DFT results

ωB97M-V/SMD//B3LYP-D4 run on the aqueous cleavage of the Si-C bond of Si(OH)3-CH3 (a cluster model of a low-k organosilicate) by HF, 6 further explicit waters, etchant at 1 mol/L, associative path (remark: this method missed its lab check) finished: maximum Gibbs energy rise from the reactants or any minimum to a later transition state at 25 °C = 164.5 kJ mol⁻¹, base-10 logarithm of the per-bond Eyring rate in s⁻¹ at 25 °C and an etchant concentration of 1 mol L⁻¹ = -16.0, log10 of the dilute-limit bimolecular TST rate constant per bond in M⁻¹ s⁻¹ at 25 °C = -16.0